We ran PET-OMat-S+D3(BJ) (machine-learned potential) on Hg5S4Te (I-4, #82) and found that its incompressibility is 51 GPa.
We ran DFT (PBEsol) on Hf2Ti2O (P4/mmm, #123) and found that its incompressibility is 151 GPa.
When V3ZnC2 (P6_3/mmc, #194) is calculated with HSE06 hybrid DFT, the incompressibility is 205 GPa.
We ran DFT (PBEsol) on WVC2 (P31m, #157) and found that its incompressibility is 300 GPa.
We ran DFT (PBEsol) on Ag2UO4 (I4/mmm) and found that its incompressibility is 112 GPa.
When Mg2Cd4ZnS7 (R3m, #160) is calculated with PET-MAD-S 1.6+D3(BJ) (machine-learned potential), the incompressibility is 63 GPa.
When In5Sn (C2/m, #12) is calculated with r2SCAN meta-GGA, the incompressibility is 40 GPa.
We ran GFN1-xTB (tight binding) on Ga4AlP5 (Imm2, #44) and found that its incompressibility is 69 GPa.
When Ta2TiMo9 (Immm, #71) is calculated with PET-OMat-S (machine-learned potential), the incompressibility is 229 GPa.
When SrAl2O4 (Pnma, #62) is calculated with DFT (PBEsol), the incompressibility is 180 GPa.
When HgZn7Se8 (P3m1) is calculated with Stillinger-Weber (force field), the incompressibility is 62 GPa.
We ran GFN1-xTB (tight binding) on SnGe7Si4 (P3m1, #156) and found that its incompressibility is 70 GPa.
When PbSn3Se2S2 (Cmmm) is calculated with PET-OMat-S (machine-learned potential), the incompressibility is 47 GPa.
When CrAu5 (Cmmm, #65) is calculated with DFT (PBEsol), the incompressibility is 164 GPa.
We ran DFT (PBEsol) on MgCdSi2Sb2P2 (C2) and found that its incompressibility is 59 GPa.
When FrCsAt2 (P4/mmm) is calculated with PET-MAD-S 1.6 (machine-learned potential), the incompressibility is 7 GPa.
When Li2BaMg2Ga2 (R-3m, #166) is calculated with PET-OMAD-S (machine-learned potential), the incompressibility is 29 GPa.
We ran MACE-MPA-0 (machine-learned potential) on Sc2In2N (R-3m, #166) and found that its incompressibility is 83 GPa.
We ran GAM on Ga3AlP3Sb (R3m, #160) and found that its incompressibility is 66 GPa.
When Sc2HfN3 (Immm, #71) is calculated with HSE06 hybrid DFT, the incompressibility is 240 GPa.
When Zn5STe4 (I-4, #82) is calculated with Stillinger-Weber (force field), the incompressibility is 70 GPa.
We ran DFT (PBEsol) on RbCsMgBr3Cl (Imm2, #44) and found that its incompressibility is 19 GPa.
We ran AM05 on RhPdAs (F-43m) and found that its incompressibility is 190 GPa.
We ran DFT (PBEsol) on NaLi3Cl2I2 (C2) and found that its incompressibility is 18 GPa.
We ran DFT (PBEsol) on GaB3As3Sb (Cm) and found that its incompressibility is 100 GPa.
When InGa3Al4P8 (R3m, #160) is calculated with r2SCAN meta-GGA, the incompressibility is 86 GPa.
We ran PET-MAD-S 1.6 (machine-learned potential) on V2PdN (P6_3/mmc, #194) and found that its incompressibility is 223 GPa.
We ran PET-MAD-S 1.6 (machine-learned potential) on V4ZnCuC2 (P-6m2, #187) and found that its incompressibility is 157 GPa.
When WCu2Ni (Pmmm, #47) is calculated with HSE06 hybrid DFT, the incompressibility is 199 GPa.
When AgAlGeS4 (I-4, #82) is calculated with DFT (PBEsol), the incompressibility is 39 GPa.
We ran DFT (PBEsol) on ZrAuZn2 (P4/mmm, #123) and found that its incompressibility is 123 GPa.
We ran HSE06 hybrid DFT on BaLa2Zn2 (Cmmm, #65) and found that its incompressibility is 18 GPa.